Simulation summary

| Compound | Space group | Functional | Remark | Energy of mixing from Ta2Se and Ta2S in the P4/nmm structure [meV/atom] |
|---|---|---|---|---|
| Ta<sub>4</sub>SeS | Imma, #74 | mBEEF | doubtful: it includes the strain energy of another functional's geometry | -5.814 |